First-principles data

Compound	Symmetry	System	Method	Remark	Average electron effective mass [m_0]
NaNbO₃ (sodium niobium oxide)	R3m	+1.6% strain applied along the [0001] axis	PBEsol	-	0.74
cubic PbHfO₃	Pm3̄m	-	PBEsol	-	0.26
Cd3SeTe2	I-4m2	-3.6% uniaxial strain along [100], other dimensions held	PBE	-	0.05
Bi₂S₃ (bismuth sulfide)	-	2D slab, cell parameters taken from Bi₂Se₃	PBEsol	-	0.17
Ba₂BiTaS₆ (barium bismuth tantalum sulfide)	R3̄	-	PBE	-	0.21
InAlO₃ (indium aluminum oxide)	R3c	under biaxial strain of +1.5% in the (0001) plane, other dimensions fixed	PBE	-	0.26
ordered Ge₀.₅Si₀.₅O₂	Cmmm	under 2 GPa	GLLB-SC	-	0.37
Ge₅SiP₆	-	2D slab, biaxial in-plane strain ε = +4.8%	PBEsol	-	0.26
Li4YNbN4	P2/m	-	r2SCAN	doubtful	0.59
NaAgGeS3	P21	-	PBE	-	0.28
LiAlS₂ (lithium aluminum sulfide)	R3m	-	PBEsol	-	0.26
In2SeS	P-6m2	-	LDA	doubtful: the gap is so narrow that the bands may be inverted	0.07
PbZrO₂Se	P4/mmm	under 15 GPa	r2SCAN	doubtful: the cell may not be fully relaxed	0.13
ScB₅N₆	P6̄2m	-	LDA	-	0.64
Pb₃Si₃N₈	R3	-	vdW-DF-cx	-	0.14
GaAlAsSb	P3m1	-	PBE+D3(BJ)	doubtful: the gap is so narrow that the bands may be inverted	0.12
Mg₃Hg₂ZnTe₆ (magnesium mercury zinc telluride)	P3m1	-	PBE	-	0.07
Ge₂SiN₄	Cc	-1.5% (001) biaxial strain	PBE+D3	-	0.31
WMoS3Se	-	sheet, +1.6% uniaxial strain in its plane, at right angles to a shortest lattice vector, other dimensions held	GFN1-xTB (tight binding)	-	0.50
GaAl₅As₆ (gallium aluminum arsenide)	Pmm2	+1% strain applied along the [010] axis	PBEsol	-	0.33
InGa₄BN₆	P3m1	-	LDA	-	0.20
LaYAl₂O₆ (lanthanum yttrium aluminum oxide)	R32	-	PBEsol	-	1.25
ilmenite-type ZnGeO3	R-3	at 3 GPa	PBEsol	-	0.24
In2GaAlP4	P-4m2	-0.5% biaxial strain in the (001) plane	r2SCAN	-	0.15